Simulation summary

| Compound | Space group | Method | Remark | Energy relative to the F-43m order [meV/atom] |
|---|---|---|---|---|
| AuSnSb | P4222 | DFT (r2SCAN) | doubtful | 21.13 |
| CdScPdNi | P42/mmc | PET-OMat-S (machine-learned potential) | - | 59.88 |
| CaLaLiIn | P42/mmc | PET-MAD-S 1.6 (machine-learned potential) | - | 14.93 |
| GdPdBi | P42/mmc | SCAN+rVV10 | doubtful: it includes the strain energy of another functional's geometry | 420.2 |